ZrMoHfTaC2N2 (space group C2/m, #12) by DFT-r2SCAN → calculated band gap 0.0 eV
Mn2NiAs (space group F-43m, #216) by PET-OMat-S (machine-learned potential) → average volume per atom 12 Å³ per atom
Au7Ag6 (space group R-3m, #166), (10-11) surface plane, 9.3 Å thick by PET-OMat-S (machine-learned potential) → surface energy γ 0.6 J m⁻²
HfTi6Sn4 (space group R-3m, #166), neutral Ti_Hf, 44-atom simulation cell, with respect to the elemental phases by DFT-PBEsol → ΔEf 0.4 eV
Ag2VAsO6 (space group P-1, #2) by DFT-HSE06 → calculated largest Eg near the Fermi energy 2.564 eV, calculated energy gap between occupied and unoccupied states 2.564 eV
C40 CrSi2, Y_Cr, 1 out of 9 by DFT-HSE06 (remark: doubtful) → calculated energy gap between occupied and unoccupied states 0.000 eV, total magnetic moment per cell 0.500 μB, highest spin magnetic moment among all atomic sites 1.297 μB
HfSn2S6 (space group C2/m, #12), 2D form, thickness 1 layer by r²SCAN+D3(BJ) → average distance from each atom to its closest neighbor 2.553 Å, thickness excluding van der Waals radii 2.930 Å, a-axis length 3.643 Å, length of lattice vector b 19.04 Å
AgBi2Se3Cl (space group P21/m), I substituting for Cl, 1 in 4 by DFT-HSE06 (remark: doubtful: it includes the strain energy of another functional's geometry) → substitution energy E_sub 0.8 eV